HISS run on (100) Na₅HCl₄ surface (I4/mmm), 3.9 Å thick layer finished: ionization potential = 6.48 eV
GGA-PBEsol run on Zn₈BS₉ (R3m), long dopant–dopant distance (remark: doubtful) finished: interaction energy of the pair (negative for attraction) = -0.277 eV
r²SCAN run on potassium iridium sulfide KIrS₂ (R3m), Sb at the S position (site 1 of 2), 1 in every 14 substituted finished: substitution energy = 2.41 eV
GGA-PBEsol run on Zr4NiBi2 (I4/mcm) (remark: without LO-TO splitting) finished: highest zone-center phonon = 274 cm-1
GGA-PBEsol run on bixbyite indium oxide (Ia3̄) finished: calculated widest gap near the Fermi level = 1.013 eV, calculated gap between filled and empty levels = 1.013 eV [expt.: band gap = 2.8 eV (cubic, direct)]
r²SCAN run on BaTi4O6 (P4/mmm), neutral Ti vacancy (5-fold site), 33-atom cell, from the pure elements finished: formation energy = 3.73 eV
r2SCAN+D3(BJ)-ATM+SOC run on beryllium zinc telluride BeZn₇Te₈ (Amm2), Al at the Zn position (site 1 of 4), 1 in every 14 substituted (remark: doubtful: it includes the strain energy of another functional's geometry) finished: substitution energy = 1.60 eV
HSEsol run on MgHf₅Ir₆ intermetallic (Immm), (001) slab, 19.6 Å thick layer finished: calculated band gap = 0.00 eV
HSE run on Mg₄Rh₂PtAu intermetallic (R3̄m), (101̄0) slab, 3.8 Å thick layer finished: calculated band gap = 0.00 eV
LDA run on L12 Pd3Sn (Pm-3m), Pt substituting for Pd, 1 in 24 (remark: doubtful: it includes the strain energy of another functional's geometry) finished: substitution energy = 0.10 eV
GGA-PBEsol run on Y3In3SeS5 (Cm) finished: longitudinal speed of sound in a polycrystal = 3.794 km/s, transverse speed of sound in a polycrystal = 2.131 km/s, elastic Debye temperature = 241.1 K
r²SCAN run on Y8Au4MgInGa2 (P2/m) finished: calculated band gap = 0.00 eV
r2SCAN+rVV10 run on silver(III) oxide (Ag₂O₃) (Fdd2), vanadium at the Ag position, 1 in every 12 substituted finished: substitution energy = -7.41 eV
r²SCAN run on MoMn₂Al intermetallic (Fm3̄m), (110) slab, 4.1 Å thick layer (remark: doubtful) finished: magnetic moment = 1.40 μB/atom
HSE run on Nb₆RuAu intermetallic (Pm3̄), Cu at the Ru position, 1 in every 4 substituted finished: density of states within about 0.4 eV of the Fermi level = 0.690 states/eV per atom
TASK run on strontium aluminum telluride SrAl₂Te₄ (I422), neutral Al-site vacancy, 28-atom supercell finished: calculated widest gap near the Fermi level = 1.454 eV, calculated gap between filled and empty levels = 0.153 eV